DFT results

We ran DFT-PBE on a neutral aluminum-on-hafnium antisite defect (AlHf) (next to 1 C and 1 N) in Al2CHf6N (C2/m) (30-atom cell, from the pure elements) (remark: doubtful: it includes the strain energy of another functional's geometry) and found that its E_form is 1.55 eV.

When a (10-11) film of Zr (about 10 Å thick, with Hf for the outermost Zr) is calculated with DFT-PBE, the nearest-neighbor distance averaged over all atoms is 3.059 Å, the z_max − z_min of the atomic positions is 7.503 Å and the separation between a replacement atom and the closest atom in the rest of the thin film is 3.048 Å.

We ran DFT-PBEsol on a (0001)-oriented film of elemental gallium (Ga) (about 12 Å thick) and found that its DOS within ~0.2 eV of EF is 0.463 states/eV per atom.

We ran rev-vdW-DF2 on a sheet of Ge2SbAlSe5 (P3m1) (2 layers) (remark: doubtful) and found that its vacuum work function is 4.27 eV.